Computed values

We ran r²SCAN+rVV10 on polar orthorhombic (Pca21) HfO2 with La on 6.25% of the cation sites and compensating vacancies on 1.56% of the O sites ((111) film at +2% biaxial strain, one quasi-random Hf30La2O63 cell, single domain, axis 1 the long one and 3 along the polarization as counted from fluorite) (remark: not checked against measurements) and found that its clamped-film piezoelectric coefficient d33,f along the film normal is -1.73 pm/V.